DFT results

[PBEsol on HSE06 geometries] wurtzite GaN in P6_3mc, defect pair of Cd at the Ga position and In at the Ga position (Cd_Ga–In_Ga), charge +1, spin 1, about C1 symmetry, nucleus: Ga with 4 N at 1.94 Å, 3.9 Å from the atom with the most spin (remark: the isotropic part lacks core polarization): A_iso(⁶⁹Ga) = -21.4 MHz, ⁶⁹Ga anisotropic hyperfine parameter b (A∥ = a + 2b) = 0.89 MHz